DFT results

[r2SCAN+rVV10] magnesium and vanadium co-doped AlN, hexagonal BN-like polymorph with planarity enforced, 16.7% and 8.33% of cation sites respectively, relaxed lattice parameters and positions (zero stress), one Al36Mg8V4N48 SQS, no configurational averaging (remark: not checked against measurements): lattice parameter a = 3.339 Å, c = 4.154 Å